Computed values

Within r²SCAN, Co5AlSi2 in Pbam is found to have a shear modulus of elasticity of 107 GPa and a Young's modulus (Y) of 275 GPa.

Within r2SCAN+rVV10, CrHfTiO7 in Pbcm is found to have a net magnetization of 0.0 μB per atom.